Computed values

At the DFT (LDA) level, the Sc-Ag-Zn compound ScAgZn2 (No. 225) shows an average DOS within approximately ±0.4 eV of the Fermi level of 0.390 states/eV per atom.